Simulation summary

crystal & symmetry & case & method & remark & surface energy [J/m2] \\
\hline
BiCdCsBr$_6$ & P312 & (11$\bar{2}$0) slab, film 14.5 angstroms in thickness & MS1 & doubtful: it includes the strain energy of another functional's geometry & 0.1 \\